| Crystal | Symmetry | Method | Largest long-lived d-shell local moment in the paramagnetic state [μ_B] | max. instantaneous d moment [μ_B] | m*/m<sub>band</sub> |
|---|---|---|---|---|---|
| V6W5Mo | Immm | PBEsol+DMFT | 0.126 | 1.789 | 1.121 |